LAK predicts that orthorhombic YWO4 in Cmmm (-3% biaxial strain in the (001) plane) has a density of states within about 0.2 eV of the Fermi level of 0.407 states/eV per atom.

WC predicts that B2 NiAl in Pm-3m (+4.5% shear strain between [110] and [001]) has a density of states within about 0.2 eV of the Fermi level of 0.413 states/eV per atom and a mean Fermi velocity of 7.058 10⁵ m/s.

r2SCAN+SOC predicts that B2 AuMg (+2.25% biaxial strain in the (001) plane, other dimensions held) has a density of states within about 0.2 eV of the Fermi level of 0.280 states/eV per atom, a mean Fermi velocity of 13.44 10⁵ m/s, an energy relative to the unstrained cell of 10.06 meV/atom and a mean in-plane stress, positive in tension of 3.788 GPa.

r2SCAN+SOC predicts that orthorhombic NbMo4Si in Amm2 (+1% uniaxial strain along [001]) has a density of states within about 0.2 eV of the Fermi level of 0.783 states/eV per atom, an energy relative to the unstrained cell of 1.087 meV/atom and a uniaxial stress, positive in tension of 2.291 GPa.